DFT results

hydrogen interstitial near the heterointerface of an amorphous ZrO2 film on amorphous Al2O3 (0.3 Å inside a-Al2O3 from interface 2, coordinated by 1 O (q = +1) or 2 Zr (q = -1)) was studied in HSE (remark: one site in one model), where its net spin moment (charge state -1) equals 0.00 μB, its length of the H atom's shortest bond, to Zr (charge state -1) equals 1.935 Å and its intrinsic atomic orbital (IAO) charge of the H atom (charge state -1) equals -0.25 e.
Within HSE, an H interstitial near the interface of fully strained In0.5Ga0.5P on GaAs(001) (0.4 Å into GaAs from interface 1, bonded to 1 P in charge state +1 and to 1 Ga in charge state -1) (remark: one site in one model) is found to have a net spin moment (charge state 0) of 1 μB, a length of the H atom's shortest bond, to P (charge state 0) of 1.470 Å, an intrinsic atomic orbital (IAO) charge of the H atom (charge state 0) of -0.03 e and a largest Hirshfeld spin of one atom, on In (charge state 0) of 0.27 μB.
Within HSE, interstitial O near the interface of SiO2 with the polar 4H-SiC faces, (0001) and (000-1) (0.6 Å past interface 2 into amorphous SiO2 on the 4H-SiC(000-1) C face, bonds to 2 Si when charged 0, to 2 Si when charged -2) (remark: one site in one model; its rebonding leaves an atom further out short of a bond; the defect moves or rebonds away from this site) is found to have a net spin moment (charge state -1) of 1 μB, a length of the O atom's shortest bond, to Si (charge state -1) of 1.603 Å, an intrinsic atomic orbital (IAO) charge of the O atom (charge state -1) of -0.92 e and a largest Hirshfeld spin of one atom, on C (charge state -1) of 0.58 μB.
P on Si's site with added H near the interface of SiO2 on Si(001) (model 3) (0.3 Å into the Si from interface 1) was studied in HSE (remark: one site in one model), where its net spin moment (charge state +1) equals 1 μB and its largest Hirshfeld spin of one atom, on Si (charge state +1) equals 0.49 μB.
one C atom on a suspended h-BN monolayer with a six-atom vacancy formed by removing one ring (in the landing configuration) was studied in HSE06-D3(BJ) on r2SCAN+rVV10 geometries, where its net spin moment equals 2 μB and its calculated gap between the filled and empty levels at Γ (in a periodic sheet of 66 atoms) equals 2.34 eV.
an isolated Si atom on suspended monolayer h-BN with one B monovacancy (activated complex for permeation) was studied in r2SCAN+rVV10, where its net spin moment equals 1 μB.
Within HSE, interstitial O near the interface of amorphous Al2O3 on amorphous InGa3Zn2O8 (6.9 Å into the amorphous InGa3Zn2O8 from interface 2, bonded to 2 O at charge +2, bonded to 1 Ga + 2 In at charge -2) (remark: one site in one model) is found to have a net spin moment (charge state +2) of 0.00 μB, a length of the O atom's shortest bond, to O (charge state +2) of 1.390 Å and an intrinsic atomic orbital (IAO) charge of the O atom (charge state +2) of -0.01 e.
oxygen vacancy near the HfO2/GaN(0001) interface (interface 1, GaN (0001) (Ga face)/amorphous HfO2, d = 3.3 Å into the HfO2, site bonded to 4 Hf atoms) was studied in HSE (remark: one site in one model), where its net spin moment (charge state 0) equals 0.00 μB and its shortest distance across the vacancy, Hf-Hf (charge state 0) equals 3.07 Å.